| formula | system | theory | remark | result |
|---|---|---|---|---|
| AlN glass | one H2 molecule, at one cell's lowest site, centred 2.25 Å from the nearest atom of the undisturbed glass, closest contact H to N 2.01 Å, at rest | r²SCAN+rVV10 | a learned potential made the glass; for the intact gas, which may also react with the glass | maximum guest harmonic frequency in the frozen-host approximation 4150 1/cm; 2nd largest harmonic wavenumber of the guest species with the host immobilized 790 1/cm; 3rd highest harmonic frequency of the guest (host atoms fixed) 640 1/cm; harmonic wavenumber ν̃ of the 4th highest guest mode in a rigid glass matrix 580 1/cm; harmonic wavenumber ν̃ of the 5th highest guest mode in a rigid glass matrix 520 1/cm; harmonic wavenumber ν̃ of the 6th highest guest mode in a rigid glass matrix 450 1/cm |
| amorphous SiO2 with 4.1×10¹⁴ OH/cm² | reaction [C4H9O3P]H* + HfI4 → [C4H9O3P]HfI3* + HI at a full inhibitor layer of butylphosphonic acid (bound by BuPO3H2 + OH* → PC4H10O3* + H2O; 3.4 per nm²), less one molecule per cell,, 1.45 nm² cell | HSE06-D3(BJ)//r²SCAN+rVV10 | not checked against measurements; a chelated product may be lower; one patch of a glass that a learned potential made; the slab has a lower form | reaction energy from the separated reactants to the separated products -1.26 eV |
| a-InGaZnO4 (low density, 5.24 g/cc) | In atom (with a share of the trapped electrons; neighbours O at 2.11, 2.12 and 2.18 Å; nearest metal In at 2.67 Å; 2.66 Å from the defect) at interstitial H (charge -1; as a hydroxyl; nearest metals Ga at 2.6 Å, In at 2.7 Å, In at 2.7 Å, In at 2.9 Å and Zn at 3.0 Å) | r2SCAN meta-GGA | a learned potential made the glass; metals trap two of the electrons, and in HSE06 such forms are almost never as stable as charge +1; includes a lasting rearrangement of the glass | increase in s-electron count within the atomic sphere relative to the same atom without the defect 0.16 |
| 180° wall with an (010) wall plane in the polar o-phase (Pca2_1) of HfO2 | with the tetragonal pattern kept and the polar layers in register, strained across the polar axis by 0% along a and -3% along b | HSE06 on r²SCAN+rVV10 geometries | not checked against measurements | theoretical Eg (of a single domain, on the supercell's k-mesh) 6.07 eV; theoretical Eg (with the walls, on the supercell's k-mesh) 5.98 eV; VBM shift relative to a single domain 0.13 eV; CBO relative to a single domain 0.04 eV |
| intermediate for Zr-O bond breaking in aqueous HCl etching of ZrO2 (cluster model Zr(OH)3-OZr(OH)3) | 3 further explicit waters, etchant at 1 mol/L, its parts already together, a path on which the metal first binds the new group; at this point: with the bond whole and a new group other than water on the metal | ωB97M-V/SMD//B3LYP-D4 | - | Zr(central)–O(leaving) Wiberg index 0.47; charge of the central Zr in Knizia's intrinsic atomic orbital scheme 1.65 e; charge of the departing O atom in the intrinsic atomic orbital basis -0.82 e; WBI of the newly formed Zr–Cl bond 0.56 |
| the gas-phase ligand exchange Ru(C2H5)Cp(CO)2 + SiCl4 → RuCpCl(CO)2 + SiCl3CH2CH3 | - | ωB97X-D3(BJ) | - | Δ‡S at 298 K and 1 bar (singlet PES, referenced to separated reactants) -171.2 J/(mol K); zero-point energy correction to the activation enthalpy from separated reactants (singlet pathway) -0.3 kJ/mol |
| pristine Cu(111) | reaction HfCp(NMe2)3 → Hf(C5H5)(NMe2)2* + NMe2* (HfCp(NMe2)3 = (cyclopentadienyl)tris(dimethylamido)hafnium) at a full inhibitor layer of methanethiol (bound by MeSH → CH3S* + ½ H2; 6.1 per nm²), less one molecule per cell,, 1.48 nm² cell | r²SCAN+rVV10 | not checked against measurements; an unconfirmed saddle; the inhibitors move aside, over an unknown barrier | transition-state energy relative to the separated reactants 0.81 eV; Ea from the adsorbed state 1.70 eV; inhibitor-induced shift in transition-state energy (inhibited minus uninhibited surface, each at its best site) 1.58 eV |
| Cu2O(100) with 5.6 bridging OH/nm² (model of native copper oxide) | reaction C4H12NOSi* + H2 → C4H13NOSi + H* at a full inhibitor layer of bis(dimethylamino)dimethylsilane (bound by SiMe2(NMe2)2 + H* → SiC4H12N* + C2H7N; 1.4 per nm²), 1.43 nm² cell | r²SCAN+rVV10 | - | dTS(H–O) of the bond formed in the reaction 1.41 Å; dTS(H–Cu) of the bond formed in the reaction 1.55 Å; transition-state distance of the cleaved H-H bond 0.93 Å; O-Cu interatomic distance at the TS geometry (shorter of two bonds broken in the reaction) 1.85 Å; oxygen–copper distance in the transition state for the longer of the two such bonds broken in the reaction 2.83 Å; lower bound for the imaginary normal-mode frequency of the first-order saddle point 389 1/cm |
| gas-phase reaction [GaMe2(OEt)]2 → 2 GaMe2(OEt) | - | ωB97M-V//PBE0-D3(BJ) | not checked against measurements | dissociation enthalpy ΔH at 298 K 191.6 kJ/mol; Gibbs free energy of reaction at 298 K and 1 bar 127 kJ/mol; Gibbs free energy of reaction at 500 K and 1 bar 84 kJ/mol; Gibbs free energy of reaction at 700 K and 1 bar 42 kJ/mol |
| pristine W(110) | butyl(dimethylamino)dimethylsilane adsorbed, 1.13 nm² cell | rev-vdW-DF2//r²SCAN+rVV10 | this method missed its lab check on desorption; crowded by its periodic images | adsorption energy for molecular (undissociated) adsorption, negative if favorable -1.41 eV |
| reaction 2 Ru(chd)(CO)3(g) + 3 SiH4(g) → Ru2Si3(s) + 2 C6H6(g) + 6 CO(g) + 8 H2(g) | chd: 1,3-cyclohexadiene | ωB97M-V with measured sublimation enthalpies and rev-vdW-DF2's formation energy of the solid | this method missed its lab check | ΔH(298 K) of reaction -1.40 eV |
| H-covered Si(111) at 3.9 H atoms/nm², starting from the clean (2×2) reconstruction with adatoms and rest atoms | reaction H(g) → H(surface), 1.53 nm² cell | r²SCAN+rVV10 | this method missed its lab check on metals | mean differential reaction energy over the range from zero to this coverage -3.23 eV |